ZrPd₂P₂ (P3̄m1, no. 164) by HSE06 hybrid DFT => elastic constant C33 214.9 GPa, elastic constant C44 72.99 GPa, Poisson's ratio (Hill average) 0.335, longitudinal speed of sound in a polycrystal 5.629 km/s, transverse speed of sound in a polycrystal 2.804 km/s, elastic Debye temperature 369.1 K
Ta₃C₂ (P4/mbm, no. 127) by DFT (PBEsol) => elastic constant C33 494.3 GPa, elastic constant C44 156.7 GPa, highest zone-centre vibration of the computed cell 564.0 cm⁻¹, Poisson's ratio (Hill average) 0.280, longitudinal speed of sound in a polycrystal 5.684 km/s, transverse speed of sound in a polycrystal 3.144 km/s
TaW₅Ti₂ (I4/mmm, no. 139) by DFT (PBEsol) => elastic constant C33 347.4 GPa, elastic constant C44 63.35 GPa, Poisson's ratio (Hill average) 0.370, longitudinal speed of sound in a polycrystal 4.670 km/s, transverse speed of sound in a polycrystal 2.121 km/s, elastic Debye temperature 283.9 K
Sc₄IrZn₃ (P4/mmm, no. 123) by HSE06 hybrid DFT => elastic constant C33 142.0 GPa, elastic constant C44 78.03 GPa, Poisson's ratio (Hill average) 0.253, longitudinal speed of sound in a polycrystal 5.166 km/s, transverse speed of sound in a polycrystal 2.972 km/s, elastic Debye temperature 374.1 K
CaSnTe₂ (P4/mmm, no. 123) by DFT-LDA => elastic constant C33 131.8 GPa, elastic constant C44 12.69 GPa, Poisson's ratio (Hill average) 0.273, longitudinal speed of sound in a polycrystal 3.882 km/s, transverse speed of sound in a polycrystal 2.170 km/s, elastic Debye temperature 230.1 K
AgTl₂GaF₆ (P3̄m1, no. 164) by DFT (PBEsol) => elastic constant C33 64.35 GPa, elastic constant C44 2.13 GPa, Poisson's ratio (Hill average) 0.296
BaRh₂GeAs (I4mm, no. 107) by HSE06 hybrid DFT => elastic constant C33 88.83 GPa, elastic constant C44 36.95 GPa, Poisson's ratio (Hill average) 0.255, longitudinal speed of sound in a polycrystal 4.259 km/s, transverse speed of sound in a polycrystal 2.444 km/s, elastic Debye temperature 291.3 K
KHCl₂ (R3̄m, no. 166) by DFT-LDA => elastic constant C33 29.99 GPa, elastic constant C44 0.95 GPa, Poisson's ratio (Hill average) 0.454, longitudinal speed of sound in a polycrystal 3.339 km/s, transverse speed of sound in a polycrystal 0.973 km/s, elastic Debye temperature 108.9 K
SrAl2S4 (I422) by DFT (PBEsol) => elastic constant C33 126.7 GPa, elastic constant C44 25.23 GPa, Poisson's ratio (Hill average) 0.241, longitudinal speed of sound in a polycrystal 5.106 km/s, transverse speed of sound in a polycrystal 2.982 km/s, elastic Debye temperature 347.4 K
Ca₂IrInN (P4/mmm, no. 123) by HSE06 hybrid DFT => elastic constant C33 359.5 GPa, elastic constant C44 49.87 GPa, Poisson's ratio (Hill average) 0.312, longitudinal speed of sound in a polycrystal 4.323 km/s, transverse speed of sound in a polycrystal 2.260 km/s, elastic Debye temperature 277.0 K
Ti₃AuAl₂ (P4/mmm, no. 123) by optPBE-vdW => elastic constant C33 173.6 GPa, elastic constant C44 96.30 GPa, Drude plasma energy (mean over directions) 4.135 eV, Drude plasma energy (in the basal plane) 4.553 eV, Drude plasma energy (along c) 3.136 eV, resistivity times mean free path, ρλ (mean over directions) 10.09 10⁻¹⁶ Ω m²
CaMgZn2Al2 (P-3m1) by DFT (PBEsol) => elastic constant C33 76.18 GPa, elastic constant C44 17.41 GPa, Drude plasma energy (mean over directions) 5.349 eV, Drude plasma energy (in the basal plane) 5.438 eV, Drude plasma energy (along c) 5.168 eV, resistivity times mean free path, ρλ (mean over directions) 14.04 10⁻¹⁶ Ω m²